First-principles data

PBEsol predicts that a single Cu adatom on one layer of pseudomorphic Ti on Ta(110) (remark: the added element's arrangement is assumed) has a closest Ti separation at the diffusion saddle point (lowest-barrier hop) of 2.44 Å, a transition-state height above the clean surface's topmost atom, for the lowest-barrier hop of 1.89 Å, a QTAIM (Bader) charge at the saddle point of the lowest-barrier hop of -0.72 e and an unsigned Hirshfeld spin moment of the adatom in the transition state for the easiest hop of 0.05 μB.